Computed values

* O dangling bond (backed by one Si) with added H near the interface of SiO2 on 3C-SiC(001), distance from interface 1 into the amorphous SiO2: 3.6 Å: HSE06 (remark: one site in one model; a lower structure may be missing; this method missed its lab check) binding energy (positive if bound) relative to interstitial H 4.9 Å into the amorphous SiO2 (Fermi level at the VBM of 3C-SiC) 2.70 eV, binding energy (positive if bound) relative to interstitial H 4.9 Å into the amorphous SiO2 (Fermi level at mid-gap of 3C-SiC) 3.81 eV